{"compound": "the reaction CH3CH2I* → CH2CH2I* + H* on Rh(111) precovered with 1.3 hfac per nm²", "system": "1.57 nm² cell, hfac: hexafluoroacetylacetonate", "method": "rev-vdW-DF2", "remark": "this method missed its lab check on clean surfaces' barriers; further bonds break past the saddle", "activation barrier from the adsorbed reactant [eV]": 0.77}
{"compound": "alpha-Al2O3", "space_group": "R-3c", "system": "F on O's site next to a vacancy of O, net spin 0 μB at charge -1 and 1 μB at charge -2", "method": "DFT (r2SCAN)", "remark": "a lower electronic state was found; the same atoms are lower as another defect; such energies were too low in their lab check", "vertical photoionization energy (electron release from charge -2) [eV]": 1.44, "vertical emission energy if radiative (hole capture at charge -2) [eV]": 5.71}
{"compound": "Si3N4 on polar-face Al0.25Ga0.75N", "system": "Si atom (bonded to 3 N at 1.73 to 2.10 Å and 1 Ga at 2.53 Å; 2.5 Å from the defect's centre; 1.7 Å into the amorphous Si3N4 from the interface at the metal face (0001) of Al0.25Ga0.75N) at a Ga dangling bond (backed by three N) (charge -1; 0.5 Å into the Al0.25Ga0.75N from the interface at the metal face (0001) of Al0.25Ga0.75N) in a stack", "method": "r²SCAN ΔSCF on HSE06 geometries", "remark": "atoms' shifts narrowly missed their lab check; one small model of the interface; the defect has rebonded away from its first site; the frozen core made Si's shifts 12% too large in test molecules", "core-level Si 2p binding-energy shift (relative to the same atom without the defect) [eV]": -1.48}
{"compound": "wurtzite gallium(III) nitride", "system": "P-on-N substitution neighboring a native N interstitial, charge 0, spin 1/2, about Cs symmetry, nucleus: Ga with 4 N at 1.91 to 1.96 Å, 4.7 Å from the atom with the most spin, mean of 2 alike", "method": "hybrid DFT (HSE06)", "quadrupole coupling eQVzz/h of ⁶⁹Ga [MHz]": 8.03, "field-gradient asymmetry η": 0.74, "net spin on the atom (in its Voronoi cell) [electrons]": 0.004, "net s spin on the atom (in its PAW sphere) [electrons]": 0.001, "net p spin on the atom (in its PAW sphere) [electrons]": 0.003}
{"compound": "AB-type thermal ALD of RuAl on Al/Ru-terminated RuAl(110) (A = RuH2(PF3)4, B = Al(CH3CH(CH2)CH3)3)", "system": "doses: 10 Pa for 2 s then 100 Pa for 10 s, with 5 s purges", "method": "a mean-field microkinetic model on rev-vdW-DF2 (worse than guessing on published processes)", "remark": "this model missed its lab check; growth from the precursor alone may be false; unlimited, CVD-like growth from an endless supply of gas, off the film's composition, with solid AlF3 favoured; the precursor alone deposits more if its residues can form a compound", "net Al growth per cycle (200 °C) [atoms/nm²]": 0.00, "net Ru growth per cycle (200 °C) [atoms/nm²]": 0.36, "net Al growth per cycle (300 °C) [atoms/nm²]": 0.00, "net Ru growth per cycle (300 °C) [atoms/nm²]": 0.36}
{"compound": "C vacancy near the nitrided SiO2/4H-SiC interfaces on both polar faces", "system": "3.2 Å into the 4H-SiC from interface 2, the C face, (000-1), of 4H-SiC against nitrided SiO2, at a site bonded to 4 Si", "method": "hybrid DFT (HSE06)", "remark": "one site in one model; includes a wider rearrangement of the stack; involves a charge that breaks a bond of the interface's own; this method missed its lab check", "transition level above valence band of 4H-SiC (-1/-2) [eV]": 3.11, "transition level below conduction band of 4H-SiC (-1/-2) [eV]": 0.03, "transition level above valence band of amorphous SiO2 (-1/-2) [eV]": 5.41, "transition level below conduction band of amorphous SiO2 (-1/-2) [eV]": 2.06}
{"compound": "low-cristobalite SiO2(101) (single-silanol coverage: 4.9 nm⁻²)", "system": "band of the Hf-O stretch of OH bonded to Hf (mixed with the bend of OH bonded to Hf; the 3rd highest in wavenumber of 3 such; 2 modes per cell) at the reacting site before the step Hf-O-H* + ZnEt2 → Hf-O-ZnEt* + C2H6 (earlier: HfCl4 binds at O-H and loses Cl as HCl, then H2O replaces the grafted group's Cl with OH, releasing HCl (three times)), simulation cell of 1.6 nm²", "method": "r²SCAN+rVV10", "remark": "such values missed their lab check in r2SCAN+rVV10", "harmonic wavenumber (intensity-weighted mean) [cm-1]": 546, "harmonic wavenumber with D in place of H [cm-1]": 496}
{"compound": "CH3O adsorbed on Ru(0001) precovered with 11.8 F per nm²", "system": "1.02 nm² cell", "method": "rev-vdW-DF2", "shortest bond from adsorbate O to surface Ru [Å]": 2.07, "C-H bond length within the adsorbate [Å]": 1.10, "C-O bond length within the adsorbate [Å]": 1.48}
{"compound": "second transition state in the aqueous cleavage of the Si-Si bond of Si(OH)2-Si on an edge of a ten-atom cage cut from silicon and capped with H, as on a (100) face (a cluster model of silicon) by HF2⁻ with NH4⁺", "system": "3 further explicit waters, etchant at 1 mol/L, its parts already together, associative path; at this point: Si-Si breaks", "method": "B3LYP-D4/C-PCM", "Si-Si distance (bond to the leaving group) [Å]": 3.014, "magnitude of the imaginary frequency [cm-1]": 52}
{"compound": "Sn-alloyed polar Pca2₁ Hf0.5Zr0.5O2 with Sn on 6.25% of cation sites", "system": "(111) epitaxial film, +2% biaxial strain, alloy modeled by one Hf15Zr15Sn2O64 SQS", "method": "DFT (PBEsol)", "remark": "not checked against measurements", "lattice constant a [Å]": 5.307, "lattice constant b [Å]": 5.070, "lattice constant c [Å]": 5.088}
{"compound": "hafnon (hafnium orthosilicate)", "system": "F-on-O substitution neighboring a Ti-on-Hf substitution, charge -1, spin 1, about Cs symmetry, nucleus: O with 1 Si at 1.60 Å, 1 Ti at 2.11 Å and 1 Hf at 2.13 Å, 2.11 Å from the atom with the most spin", "method": "hybrid DFT (HSE06)", "principal ¹⁷O hyperfine value (smallest in size) [MHz]": 4.95, "principal ¹⁷O hyperfine value (middle in size) [MHz]": 5.40, "principal ¹⁷O hyperfine value (largest in size) [MHz]": 5.58, "core-polarization part of the isotropic ¹⁷O hyperfine coupling [MHz]": 0.23}
{"compound": "monoclinic ZrO2", "space_group": "P21/c", "system": "C on O's site next to Si on Zr's site, charge +3, at a 3-fold site of O, C1 symmetry, local vibrational mode: the 2nd highest of 3, mainly a stretch of O-C", "method": "DFT (r2SCAN)", "remark": "its lab check passed, but had no case like this", "isotope shift of the harmonic wavenumber (¹³C in place of ¹²C at the defect's C) [cm-1]": -28.3, "isotope shift of the harmonic wavenumber (³⁰Si in place of ²⁸Si at the defect's Si) [cm-1]": -0.8, "isotope shift of the harmonic wavenumber (¹⁸O in place of ¹⁶O at an O 1.38 Å from the defect's C) [cm-1]": -14.5}
{"compound": "Si(111) bearing one H on each top Si atom, 5.2 per nm² of these then exchanged for F", "system": "one impact of a neutral 50 eV Ar atom, impinging along the normal, aimed 0.1 Å from the highest Si, with the line 0.10 Å from an H atom 1.5 Å over the top and 0.10 Å from an Si atom in the top level, surface at 0 K, depths below the host's highest atom (above it negative)", "method": "r²SCAN molecular dynamics", "remark": "one trajectory, not a mean", "kinetic energy of the slab (at 386 fs) [eV]": 2.57}
{"compound": "CO precursor or reactant on an unpassivated β-Si3N4(10-10) surface", "system": "molecular adsorbate, areal density 0.76 nm⁻²", "method": "HSE06-D3//r²SCAN+rVV10", "remark": "not checked against measurements; a bond of the surface opens", "adsorption energy (negative if bound) [eV]": -1.54}
{"compound": "AlH(dmap) adsorbed on Al-terminated NiAl(100)", "system": "dmap: 1-dimethylamino-2-propoxide", "method": "rev-vdW-DF2", "remark": "this method missed its lab check", "formation energy (against Al(s), CH4(g), H2O(g), NH3(g) and H2(g)) [eV]": 1.14}
{"compound": "amorphous-Al2O3/β-Ga2O3(-201) stack", "system": "Ga atom (bonded to 5 O at 1.81 to 2.09 Å; 2.5 Å from the defect's centre; 0.1 Å into the β-Ga2O3 from the interface) at interstitial H (charge +1; 0.1 Å into the amorphous Al2O3 from the interface) in a stack", "method": "PBEsol ΔSCF on HSE06 geometries", "remark": "atoms' shifts narrowly missed their lab check; one small model of the interface; the glass has partly ordered", "core-level Ga 2p binding-energy shift (relative to the mean line inside the β-Ga2O3 without the defect) [eV]": 0.90, "initial-state part of the Ga 2p shift (relative to the mean line inside the β-Ga2O3 without the defect) [eV]": 0.91, "final-state (screening) part of the Ga 2p shift (relative to the mean line inside the β-Ga2O3 without the defect) [eV]": -0.01}